PET-OMat-S (machine-learned potential) predicts that YNi<sub>2</sub>Ge (No. 194) has a formation energy of -0.60 eV/atom.
Measurements on AuSn (hexagonal, P63/mmc) find a formation enthalpy of -30.5 kJ/mol (298 K). r²SCAN predicts that AuSn (No. 191) has a formation energy of 0.11 eV/atom.
r²SCAN predicts that Ba<sub>2</sub>CaMgCd<sub>2</sub>Sb<sub>2</sub>As<sub>2</sub> (No. 8) has a formation energy of -0.96 eV/atom.
Measurements on InSe (phase not stated) find a formation enthalpy of -118 kJ/mol (298.15 K). RPA@r2SCAN predicts that rock-salt InSe has a formation energy of -0.51 eV/atom.
GAM predicts that Cu6AlSn (P-6m2) has a formation energy of -0.11 eV/atom.
r²SCAN gives NbCo<sub>4</sub>Ge<sub>3</sub> (No. 139) (remark: doubtful: it relaxed to a cell whose proportions differ from the given one's by over 8%) a formation energy of -0.06 eV/atom.
GGA-PBEsol predicts that MgInF5 (C2/c) has a formation energy of -2.94 eV/atom.
DFT-LDA gives C7H10O5 (P1) (remark: doubtful: it includes the strain energy of another functional's geometry) a formation energy of -0.64 eV/atom.